crystal & symmetry & system & functional & remark & result \\
\hline
ordered BBr₁.₅I₁.₅ & Pm & - & DD-RSH-CAM & - & calculated smallest direct gap 5.942 eV \\
HfZrOsCo & F-43m & - & r2SCAN meta-GGA & - & E_form -0.6 eV/atom \\
ScCrIr₆ & P4/mmm & - & DFT-LDA & - & C33 510.1 GPa; C44 259.8 GPa; Poisson's ratio from the Hill-averaged bulk and shear moduli 0.257; polycrystalline longitudinal elastic wave velocity vl 5.566 km s⁻¹; transverse acoustic velocity vT in polycrystalline form 3.182 km s⁻¹; θD^el 438.6 K \\
C18H12Br4 & P-1 & - & vdW-DF-cx & - & calculated smallest direct gap 1.515 eV \\
AlP & F-43m & on the lattice of AlAs & SCAN & - & hole effective mass (harmonic mean over directions) 0.334 mₑ \\
PbGeSeO₆ & P312 & ε_[0001] = +0.75%, uniaxial & N12 & - & average volume per atom 13 A^3/atom \\
Al₃PO₇ & R3m & - & r2SCAN meta-GGA & - & C13 124.0 GPa; C33 350.2 GPa; C44 95.20 GPa; Poisson's ratio from the Hill-averaged bulk and shear moduli 0.281; polycrystalline longitudinal elastic wave velocity vl 9.779 km s⁻¹; transverse acoustic velocity vT in polycrystalline form 5.394 km s⁻¹ \\
low quartz (SiO₂) & - & - & LAK & - & median optical transition energy 14.54 eV \\
Ag₅Al₂ & I4/mmm & under 7.5 GPa pressure & r²SCAN+SOC & - & DOS near EF (about ±0.2 eV) 0.210 states/eV per atom \\
Ag2Cu2AlInGa2Se4Te4 & C2 & -1% biaxial strain in the (100) plane & CHGNet 0.3.0 (machine-learned potential) & - & average volume per atom 27 A^3/atom \\
Cs₂NaSbClF₅ & I4mm & - & HSE06 hybrid DFT & - & E_form -2.5 eV/atom \\
WMo2CrC4 & Cm & - & r2SCAN meta-GGA & - & calculated Eg 0.0 eV \\
Ti₃Te & Pm-3n & +2% strain along the [001] axis, no transverse cell relaxation & MS-PBEl & - & DOS near EF (about ±0.2 eV) 1.472 states/eV per atom; energy relative to the unstrained structure 4.417 meV atom⁻¹; uniaxial stress σ (positive in tension) 4.141 GPa \\
NiPtAg4Cu10 & Pm & +1.5% uniaxial strain along [001] & r²SCAN+SOC & - & DOS near EF (about ±0.4 eV) 0.376 states/eV per atom \\
B₂Al₄Sb₃As₃ & P3m1 & - & r2SCAN meta-GGA & doubtful: the gap is so narrow that the bands may be inverted & average electron effective mass 0.16 mₑ \\
Fe5Ge2 & C2/m & spins ferromagnetic & MS-PBEl & - & magnetization M 1.8 μB per atom \\
IrCo₂ & P-3m1 & under biaxial strain of +0.8% in the (0001) plane & DFT (PBEsol) & - & strain component in the direction normal to (0001) -0.399 % \\
NdMg₂La & Fm-3m & - & DFT (PBEsol) & not the ground state & DOS near EF (about ±0.2 eV) 4.979 states/eV per atom; mean Fermi velocity ⟨vF⟩ 0.652 10⁵ m/s; DOS spin polarization near EF 78.74 %; highest spin magnetic moment among all atomic sites 3.224 μ_B \\
Ti7Ru & I4/mmm & - & MACE-MPA-0 (machine-learned potential) & - & C44 23.36 GPa; Poisson's ratio from the Hill-averaged bulk and shear moduli 0.402; polycrystalline longitudinal elastic wave velocity vl 5.456 km s⁻¹; transverse acoustic velocity vT in polycrystalline form 2.211 km s⁻¹; θD^el 293.7 K \\
Zn₃SiO & Imma & - & HSE06 hybrid DFT & doubtful: it includes the strain energy of another functional's geometry & E_form -0.2 eV/atom \\
Zn₂Ni₁₂CuAg & Cmmm & - & DFT (PBEsol) & - & a-axis length 6.995 angstrom; unit cell dimension b 10.10 angstrom; unit-cell parameter c 5.026 angstrom; volumetric mass density 9.409 g cm⁻³; mean NN distance 2.437 angstrom; minimum distance from Ni to its nearest neighbors 2.406 angstrom \\
ordered VS₀.₅Se₁.₅ & Pmm2 & constrained to the Mo₂SSe₃ lattice & HISS & - & highest spin magnetic moment among all atomic sites 1.681 μ_B \\
Sc₃SiS₂ & Immm & under biaxial strain of -0.5% in the (001) plane & r²SCAN+D3(BJ) & - & DOS near EF (about ±0.2 eV) 0.286 states/eV per atom; energy relative to the unstrained structure 0.597 meV atom⁻¹; average of the two in-plane principal stresses (tension taken as positive) -1.059 GPa \\
Cs₂PbCl₂At₂ & I4/mmm & - & TASK & - & hole effective mass (harmonic mean over directions) 1.116 mₑ \\